{"formula": "HfCp2Me2 adsorbed on amorphous Si2N2O with 1.7 NH2, 3.4 OH and 3.4 NH per nm²", "case": "coverage 0.85 per nm², intact", "xc": "RPBE-D3//r2SCAN+rVV10", "remark": "not checked against measurements; one small patch, and a learned potential made the glass; the surface is metastable, as it has a lower form", "E_ads (negative for stable adsorption) [eV]": -0.89}